Compound  Functional  Remark  Result
interface of Zn0.375Cd0.625S0.4375Te0.5625 with ZnTe (substrate: ZnTe(001))  HSE06 + spin-orbit coupling  -  electron barrier from the first layer into the second 0.870 eV; hole barrier from the first layer into the second -0.333 eV; calculated first layer's gap 1.453 eV; calculated second layer's gap 1.989 eV
interface of Al0.8125Ga0.1875Sb with Al0.5625Ga0.4375Sb (substrate: GaSb(001))  HSE06 + spin-orbit coupling  -  electron barrier from the first layer into the second -0.026 eV; hole barrier from the first layer into the second -0.113 eV; calculated first layer's gap 1.371 eV; calculated second layer's gap 1.232 eV
In0.75Al0.1875Ga0.0625As0.5P0.5/In0.6875Al0.3125As0.6875P0.3125 on InP(001)  HSE06 + spin-orbit coupling  -  electron barrier from the first layer into the second 0.082 eV; hole barrier from the first layer into the second -0.030 eV; calculated first layer's gap 1.256 eV; calculated second layer's gap 1.308 eV
interface of KTa0.25Nb0.75O3 with KNbO3 (substrate: NaTa0.25Nb0.75O3(001))  a dielectric-dependent hybrid + spin-orbit coupling  this method failed a lab check: barrier for electrons  electron barrier from the first layer into the second -0.100 eV